| Formula | System | Functional | Adsorbate net charge from Bader charge analysis [e] | Δφ on adsorption [eV] | Wavenumber of the stiffest harmonic adsorbate mode [1/cm] |
|---|---|---|---|---|---|
| SiH3N(CH3)2 adsorbed on Si-terminated IrSi(011) (axes b < a < c) precovered with 7.6 Si per nm² | 1.57 nm² cell | rev-vdW-DF2 | -0.03 | -0.87 | 3019 |
| SiHI2/PtSi(011) (b < a < c setting, Si-terminated) with 6.3 Cl/nm² preadsorbed | 1.58 nm² cell | rev-vdW-DF2 | 0.27 | 0.05 | 2195 |